Simulation summary

GdRaSi<sub>4</sub>N<sub>7</sub> [P6<sub>3</sub>mc, no. 186]
functional: DFT-r2SCAN
effective mass of electrons in the (001) plane: 0.43 m_e
electron m* (∥ c): 0.65 m_e

AgAl<sub>2</sub>O<sub>6</sub>As [C2/c, no. 15]
functional: DFT-r2SCAN
effective electron mass at 14° to the ab-plane normal: 0.40 m_e
electron m* (∥ b): 0.46 m_e
electron effective mass in a direction tilted 14 degrees from the a axis: 0.48 m_e